Within DFT-PBEsol, orthorhombic Ni₃AgCuIn₃ (Pmm2) is found to have a density of states within about 0.2 eV of the Fermi level of 0.548 states/eV per atom.